Calculated properties

r2SCAN+rVV10 predicts that AlFN$_2$O$_6$ (P4$_1$) has a magnetic moment per atom of 0.00 μ_B/atom.

DFT (r2SCAN) predicts that the indium ruthenium oxide In$_2$RuO$_5$ (P$\bar{1}$) has a magnetic moment per atom of 0.00 μ_B/atom.